intact Si-O bond near the interface of m-HfO2(001) on amorphous SiO2, 0.6 Å into the amorphous SiO2 from interface 1, total charge 0, reaction: Si-O + a free H atom → Si• + H-O by LC-ωPBE (remark: one path at one site in one model; the bonds that change differ from those named; the path may cross electronic states; not checked against measurements) → forward reaction barrier 0.64 eV, reverse energy barrier 0.22 eV
normal Si-O bond in the near-interface region of SiO2 on Si-strained Si0.5Ge0.5(001), 0.6 Å into the Si0.5Ge0.5 from interface 1, total charge 0, reaction: Si-O + H2O → Si-OH + H-O by HISS (remark: one path at one site in one model; not checked against measurements) → forward reaction barrier 1.72 eV, reverse energy barrier 0.65 eV, energy of reaction (final minus initial state) 1.06 eV